Simulation summary

indium tin antimonide (InSnSb) (space group P3m1, trigonal), at the lattice parameters of AuSnSb by HSEsol (remark: doubtful) => mean Fermi velocity 10.80 10⁵ m/s
ZrS (space group P4/nmm) by r2SCAN (remark: doubtful) => mean Fermi velocity 4.747 10⁵ m/s
MgLaPd₂ intermetallic (space group P4/mmm, tetragonal) by PBEsol => mean Fermi velocity 5.207 10⁵ m/s, shear modulus (Hill average) 24.29 GPa, Young's modulus (Hill average) 66.52 GPa, elastic constant C11 96.70 GPa, elastic constant C12 68.09 GPa, elastic constant C13 75.12 GPa
L10 MnPd by optB88-vdW (remark: not the ground state; doubtful) => mean Fermi velocity 4.821 10⁵ m/s
NbZn (space group P21/m), on the lattice of MoZn by AM05 (remark: doubtful) => mean Fermi velocity 3.755 10⁵ m/s
ordered ScMg₀.₅Zn₀.₅ (space group P4/mmm, tetragonal) by PBEsol (remark: doubtful) => mean Fermi velocity 1.998 10⁵ m/s
NiAs-type ScTe (space group P6₃/mmc, hexagonal), +3% uniaxial strain parallel to [112̄0] by r2SCAN+SOC (remark: doubtful) => mean Fermi velocity 2.777 10⁵ m/s
ordered Ba₀.₅Sr₀.₂₅Ca₀.₂₅ (space group F4̄3m, cubic) by HISS+SOC (remark: doubtful) => mean Fermi velocity 2.520 10⁵ m/s
ScNb2Si (space group P4/mmm) by HISS (remark: doubtful) => mean Fermi velocity 3.750 10⁵ m/s
MoAl intermetallic (space group Fd3̄m, cubic) by r2SCAN+D3(BJ)-ATM (remark: doubtful) => mean Fermi velocity 4.625 10⁵ m/s
lanthanum copper arsenide (LaCuAs₂) (space group R3̄m, rhombohedral) by TM (remark: doubtful) => mean Fermi velocity 5.256 10⁵ m/s
4H-Cu by HSEsol (remark: doubtful) => mean Fermi velocity 14.01 10⁵ m/s
RuCu₃ intermetallic (space group P6̄m2, hexagonal) by LDA (remark: doubtful) => mean Fermi velocity 4.584 10⁵ m/s
Sc₂CuGa intermetallic (space group P4/mmm, tetragonal) by SG4 (remark: doubtful) => mean Fermi velocity 2.956 10⁵ m/s
WPt (space group Pmma) by PBEsol => mean Fermi velocity 4.020 10⁵ m/s, shear modulus (Hill average) 164.3 GPa, Young's modulus (Hill average) 422.8 GPa, Poisson's ratio (Hill average) 0.287, longitudinal speed of sound in a polycrystal 5.128 km/s, transverse speed of sound in a polycrystal 2.805 km/s
MgZr₂Ti intermetallic (space group P4/mmm, tetragonal) by OFR2 (remark: doubtful) => mean Fermi velocity 2.676 10⁵ m/s
Sr2Rh (space group Fm-3m) by rev-vdW-DF2 => mean Fermi velocity 3.314 10⁵ m/s
MgYPdRh (space group F-43m) by r2SCAN => mean Fermi velocity 4.775 10⁵ m/s
Cu₃Cd intermetallic (space group Pm3̄m, cubic) by r2SCAN+rVV10+SOC (remark: doubtful) => mean Fermi velocity 11.47 10⁵ m/s
Sc₂AuIn intermetallic (space group P4/mmm, tetragonal), external pressure of 1 GPa by r2SCAN (remark: doubtful) => mean Fermi velocity 3.830 10⁵ m/s
RuIrGa₂ intermetallic (space group P4/mmm, tetragonal) by HSE06 (remark: doubtful) => mean Fermi velocity 11.22 10⁵ m/s
In₂NAs (space group P3m1, trigonal), (101̄0)-plane biaxial strain: +3% by LDA (remark: doubtful) => mean Fermi velocity 3.526 10⁵ m/s
MnCo₂Al intermetallic (space group Fm3̄m, cubic) by AM05 => mean Fermi velocity 1.492 10⁵ m/s, spin polarisation near the Fermi level 76.31 %, largest spin moment on one atom 2.607 μB
CsCl-type IrAl, (110)-plane biaxial strain: +1.5% by r2SCAN+rVV10 (remark: doubtful) => mean Fermi velocity 3.620 10⁵ m/s